First-principles data

## reaction 9 Mo2N(s) + (CH3)3CNH2(g) → 4 Mo2C(s) + 10 MoN(s) + 11/2 H2(g)
r²SCAN+rVV10//rev-vdW-DF2 results
remark: not checked against measurements
reaction energy (electronic): -0.79 eV
thermodynamic driving force as ΔG of reaction at 200 °C, each gas at 1 bar: -3.88 eV
thermodynamic driving force as ΔG of reaction at 300 °C, each gas at 1 bar: -4.26 eV
thermodynamic driving force as ΔG of reaction at 400 °C, each gas at 1 bar: -4.65 eV

## the reaction WCl6(g) + 6 HI(g) → W(s) + 3 I2(g) + 6 HCl(g)
optB88-vdW//rev-vdW-DF2 results
remark: this method missed its lab check, putting depositions too far uphill
reaction energy (electronic): 1.55 eV
thermodynamic driving force as ΔG of reaction at 200 °C, each gas at 1 bar: 0.34 eV
thermodynamic driving force as ΔG of reaction at 300 °C, each gas at 1 bar: 0.07 eV
thermodynamic driving force as ΔG of reaction at 400 °C, each gas at 1 bar: -0.20 eV